DFT results

Ta(110) (clean surface), surface Ta atom (bonded to 2 H and 10 Ta, and to C of the adsorbate; 0.1 Å above the adsorbate-free surface's top heavy atom) beside reacted GaEt3 (split into C2H5Ga (on Ta), C2H5 (on Ta), C2H4 (on Ta) and H (on Ta)), coverage 0.81 × 10¹⁴ cm⁻²; r2SCAN+rVV10 (remark: other products may be lower); shortest bond length Ta-H 2.02 Å; longest bond length Ta-H 2.22 Å; shortest bond length Ta-Ta 2.84 Å; longest bond length Ta-Ta 3.30 Å; bond length Ta-C (to the adsorbate) 2.22 Å